{"formula": "hydroxylated rutile SnO2(110), with 4.7 terminal OH and 4.7 bridging OH per nm²", "case": "Sn atom (in C2H8NOSn; bonded to O and N, and to 3 O of the surface) of the adsorbed product of the step (O)2Sn(NMe2)2* + H2O → (O)2Sn(NMe2)(OH)* + HNMe2 (earlier: Sn(NMe2)4 binds at O-H and loses NMe2 as HNMe2, then the grafted group loses NMe2 as HNMe2 to another O-H), coverage 0.78 per nm²", "xc": "PBEsol ΔSCF on r2SCAN+rVV10 geometries", "remark": "its lab check passed, but had no case like this; one NMe2 had taken a further hydrogen beforehand, which the equation doesn't show; the product may have lower forms", "Sn 3d5/2 core-level shift with respect to the substrate line [eV]": 0.42}
{"formula": "amino-functionalized (001) facet of monoclinic-phase HfO2, carrying 3.8 NH2 bridges and 3.8 OH bridges per nm²", "case": "Sn atom (in C8H25N4Sn; bonded to 4 N, and to N of the surface) of reacted Sn(NMe2)4 (turned into C8H25N4Sn (with H from the slab, on Hf and N)), coverage 0.95 per nm²", "xc": "PBEsol ΔSCF on r2SCAN+rVV10 geometries", "remark": "not checked against measurements; the surface is metastable, as it has a lower form; other products may be lower", "core-level Sn 3d5/2 binding-energy shift relative to Sn bonded to 4 N in gaseous Sn(NMe2)4 [eV]": -0.93}
{"formula": "pristine iridium (111) substrate", "case": "Sn atom (bonded to Ir of the surface) of intact adsorbed SnCl4, coverage 0.98 per nm²", "xc": "PBEsol ΔSCF on r2SCAN+rVV10 geometries", "remark": "not checked against measurements; partly dissociated, with a bond stretched by over 18%; at best metastable, as a reacted form is lower", "XPS chemical shift of Sn 3d5/2 vs. Sn bonded to 4 Cl in SnCl4(g) (adsorbate-free surface work function added) [eV]": -3.91}